Simulation summary

Q: What does r2SCAN give for MnCuSi2P4 (No. 82)?
A: The density is 3.33 g/cm³, the energy above competing phases is 69 meV/atom, the cohesive energy is 4.03 eV/atom and the states at Fermi level is 0.29 per eV per atom.

Q: What does r2SCAN give for Ca2Mg2Cu3Zn12 (No. 166)?
A: The density is 6.11 g/cm³, the energy above competing phases is 14 meV/atom, the cohesive energy is 2.17 eV/atom and the states at Fermi level is 0.33 per eV per atom.

Task: estimate the r2SCAN result for CdZn2Sb3 (P21/c).
Answer: density 6.15 g/cm³ and cohesive energy 2.01 eV/atom

Q: What does r2SCAN give for zinc-blende CdS (F-43m)?
A: The density is 4.72 g/cm³, the energy above competing phases is -414 meV/atom and the cohesive energy is 2.82 eV/atom.
In experiments on CdS (F-43m), the density is 4.82 g/cm³ (cubic). In experiments on CdS (P63mc), the cohesive energy is 132 kcal/mol.

Q: What does r2SCAN+D4 give for Th2CH2 (No. 164)?
A: The density is 10.06 g/cm³, the energy above competing phases is -112 meV/atom and the states at Fermi level is 0.22 per eV per atom.

Task: estimate the r2SCAN result for CdHfN2 (R-3m).
Answer: density 10.45 g/cm³, energy above competing phases 140 meV/atom and cohesive energy 5.21 eV/atom

Task: estimate the r2SCAN+U result for Ni7O10 (No. 10).
Answer: density 5.56 g/cm³ and energy above competing phases 52 meV/atom

Task: estimate the r2SCAN result for NbSi (No. 63).
Answer: density 6.55 g/cm³, cohesive energy 6.16 eV/atom and states at Fermi level 0.512 per eV per atom

Task: estimate the r2SCAN result for RbAlF4 (No. 127).
Answer: density 3.81 g/cm³ and cohesive energy 4.95 eV/atom

Task: estimate the r2SCAN+rVV10 result for ZrF2 (P63/mmc).
Answer: density 5.25 g/cm³, energy above competing phases 243 meV/atom and cohesive energy 5.75 eV/atom

Q: What does r2SCAN give for HfTi3O8 (No. 2)?
A: The density is 6.09 g/cm³, the energy above competing phases is 50 meV/atom and the cohesive energy is 6.99 eV/atom.

Task: estimate the r2SCAN result for LaAlN2 (No. 33).
Answer: density 5.35 g/cm³, energy above competing phases 125 meV/atom and cohesive energy 5.75 eV/atom